Simulation summary

HfZrS4, sheet, +3% biaxial strain in its plane by MS2 -> ionization potential (IP) 6.92 eV
ZnMg2Cl6, two-dimensional structure by PBE+D3(BJ) -> ionization potential (IP) 7.87 eV
ordered Sn0.5Ge0.5O2, two-dimensional structure, -1.6% uniaxial strain along a shortest lattice vector by DFT-PBE -> ionization potential (IP) 8.44 eV
VSeTe, two-dimensional structure by MS2 (remark: doubtful) -> ionization potential (IP) 5.56 eV
WSeTe, two-dimensional structure by DFT (LDA) (remark: doubtful) -> ionization potential (IP) 5.57 eV
ZrSe2, two-dimensional structure, on the lattice of SnSe2 by DFT-PBE -> ionization potential (IP) 5.78 eV
Sb2Te3, two-dimensional structure by DFT-HSE06 -> ionization potential (IP) 5.18 eV
ordered WSe1.5S0.5, two-dimensional structure, +1% biaxial strain in its plane by r2SCAN+rVV10 (remark: doubtful) -> ionization potential (IP) 5.68 eV
In4TeSeS2, two-dimensional structure by DFT-PBEsol (remark: doubtful) -> ionization potential (IP) 5.77 eV
GeSSe, two-dimensional structure by PBE+D3(BJ) (remark: doubtful) -> ionization potential (IP) 5.92 eV
AsSbSTe2, two-dimensional structure, +1.6% biaxial strain in its plane by DFT (LDA) (remark: doubtful) -> ionization potential (IP) 6.04 eV
ZrPb3S8, sheet, on the lattice of ZrSn3S8 by DFT-PBE -> ionization potential (IP) 6.45 eV
HfNI, two-dimensional structure by revPBE -> ionization potential (IP) 5.05 eV
ordered SnS0.5Se0.5, two-dimensional structure by rev-vdW-DF2 -> ionization potential (IP) 4.56 eV
BiSbTe3, sheet by HSE06@PBE -> ionization potential (IP) 5.37 eV
Mo2W2Se3STe4, two-dimensional structure, +1.5% biaxial strain in its plane by HSE06@PBE (remark: doubtful) -> ionization potential (IP) 5.62 eV
GeSc2Te4, two-dimensional structure by optB88-vdW (remark: doubtful) -> ionization potential (IP) 5.42 eV
InGaSe2, sheet by DFT (LDA) (remark: doubtful) -> ionization potential (IP) 6.22 eV
HAlO2, two-dimensional structure, -1.2% uniaxial strain in its plane, at right angles to a shortest lattice vector by DFT-PBE -> ionization potential (IP) 5.68 eV
ordered AlTe0.5Se0.5, two-dimensional structure by DFT-PBE (remark: doubtful) -> ionization potential (IP) 5.32 eV
PbBr2, two-dimensional structure by DFT-r2SCAN -> ionization potential (IP) 7.26 eV
Mg2SnSe6S, sheet by PBE+D3(BJ) (remark: doubtful) -> ionization potential (IP) 6.21 eV
ordered Mg0.5Cd0.5Cl2, two-dimensional structure by DFT-PBEsol -> ionization potential (IP) 7.95 eV
PbSnI4, sheet by HSE06@PBE -> ionization potential (IP) 6.50 eV
ordered GeS0.5Se0.5, two-dimensional structure, -1% biaxial strain in its plane by WC -> ionization potential (IP) 4.23 eV
HfSSe, two-dimensional structure by PBE+SOC -> ionization potential (IP) 5.62 eV
Bi3SbTe6, two-dimensional structure by DFT-PBE -> ionization potential (IP) 5.20 eV
ordered TiS0.5Se1.5, two-dimensional structure, on the lattice of Sn2SSe3 by DFT-PBE -> ionization potential (IP) 5.84 eV
GaIn4AlTe6, two-dimensional structure by DFT-PBEsol (remark: doubtful) -> ionization potential (IP) 5.37 eV
Bi2InSbTe6, sheet by PBE+D4 (remark: doubtful) -> ionization potential (IP) 5.10 eV
As2Se3, sheet, +2.4% biaxial strain in its plane by PBE+D3 -> ionization potential (IP) 5.55 eV
PtSnSe4, two-dimensional structure, -1% biaxial strain in its plane by DFT-PBEsol -> ionization potential (IP) 5.36 eV